First-principles data

r2SCAN+rVV10 predicts that ScBi₂ (No. 139) has an elastic constant (C11) of 89.2 GPa, an elastic constant (C12) of 52.3 GPa, an elastic constant (C13) of 14.1 GPa, an elastic constant (C33) of 40.4 GPa, an elastic constant (C44) of 29.0 GPa and an elastic constant (C66) of 35.8 GPa. r2SCAN+rVV10 predicts that C₂₀H₂₄N₂O₆S₂ (No. 2) has an elastic constant (C24) of -1.9 GPa, an elastic constant (C25) of 0.0 GPa, an elastic constant (C26) of -0.2 GPa, an elastic constant (C34) of 6.7 GPa, an elastic constant (C35) of 3.6 GPa and an elastic constant (C36) of 1.8 GPa.